{"formula": "Ga2 Ra2 Se5", "sg": "Pbca", "xc": "r2SCAN+rVV10", "calculated density [g cm⁻³]": 6.02, "energy relative to the most stable decomposition products [meV atom⁻¹]": 6, "cohesion energy [eV/atom]": 4.02}
{"formula": "Fe3GaB", "sg": "R-3m", "xc": "r2SCAN meta-GGA", "compression modulus [GPa]": 136}
{"formula": "Ba3 Ga1 N3(0001)", "sg": "P6_3/m", "xc": "r2SCAN meta-GGA", "hydrogen adsorption energy calculated with the r²SCAN functional [eV]": -0.69}
{"formula": "MnHf4N5", "sg": "I4/m", "case": "neutral N vacancy, N-rich", "xc": "r2SCAN meta-GGA", "defect formation energy [eV]": 3.36}
{"formula": "SrLaAlO4", "sg": "Cmcm", "xc": "r2SCAN meta-GGA", "hole self-trapping energy [eV]": 0.41, "self-trapped hole level depth [eV]": 1.53}
{"formula": "Cu1 Mo2 N3", "sg": "P-6m2", "xc": "r2SCAN meta-GGA", "heat of formation [eV/atom]": -0.42}
{"formula": "K2NiF4-type Sr2FeO4", "xc": "r2SCAN meta-GGA", "average volume per atom [Å3/atom]": 13.0}
{"formula": "Hf5 N8 Rb1 Sc2", "sg": "P-3m1", "xc": "r2SCAN meta-GGA", "heat of formation [eV/atom]": -1.77}